First-principles data

Formula & Symmetry & System & Method & Remark & Result \\
\hline
WS3 & Pm-3m & +0.5% uniaxial strain along [111] & r2SCAN & doubtful: the k-mesh, or the interpolation on it, may be too coarse & a-axis lattice constant 4.668 Å; volumetric mass density 4.571 g/cm³; average distance from each atom to its closest neighbor 2.334 Å; min. S–1NN distance 2.334 Å; longest S–neighbour distance in the first coordination sphere 2.334 Å; mean strain normal to the load axis -0.184 % \\
Ac2SiI2 & P-3m1 & -2% biaxial strain in the (0001) plane & rMS-RPBEl & - & harmonic mean of the directional hole effective masses 0.408 m_e \\
B20 chromium monogermanide & P2$_{1}$3, no. 198 & -0.75% [111] uniaxial strain & PBEsol+DMFT & - & highest long-lived on-site d-electron moment in the paramagnetic (PM) phase 0.898 Bohr magnetons; maximum instantaneous local moment of a d shell 2.190 Bohr magnetons; mass enhancement factor 1.950 \\
barium uranium manganese sulfide (Ba$_{2}$UMnS$_{6}$) & Fm-3m, no. 225 & +0.5% [110] uniaxial strain & TASK & - & net spin moment 0.50 μ_B/atom \\
Fe$_{6}$Pt$_{3}$PdNi$_{2}$ intermetallic & P4/mmm, no. 123 & - & PBEsol & - & formation energy from the elements -0.09 eV per atom \\
Co2TaSi2 & I4/mmm & -2.4% biaxial strain in the (100) plane & r2SCAN & - & calculated band-gap energy 0.00 eV \\
C$_{4}$Cl$_{4}$S$_{3}$ & P-1, no. 2 & under 1 GPa & GW (G₀W₀@PBE) & - & calculated E$_{g}$ (direct) 4.284 eV \\
V$_{4}$Mn intermetallic & I4/m, no. 87 & - & r2SCAN & - & atomic volume 12.6 A^3/atom \\
copper indium gallium telluride (Cu$_{2}$InGaTe$_{4}$) & I-42m, no. 121 & - & PET-OMat-S (machine-learned potential) & - & compression modulus 45 GPa \\
Ni$_{6}$ZnPb intermetallic & P-6m2, no. 187 & - & r2SCAN & - & net spin moment 0.21 μ_B/atom \\
AsGa$_{2}$In$_{2}$Sb$_{3}$ & Pm, no. 6 & - & PET-MAD-S 1.6 (machine-learned potential) & - & lowest zone-center optical phonon frequency (negative if imaginary) 37.67 cm-1 \\
Pd$_{8}$Li intermetallic & I4/mmm, no. 139 & - & GFN1-xTB (tight binding) & - & compression modulus 126 GPa \\